Simulation summary

cubic V3In [Pm-3n] was studied in HSE06, where its theoretical bandgap energy equals 0.00 eV. As measured, it has a band gap of 0 eV (A15, a metal, no gap).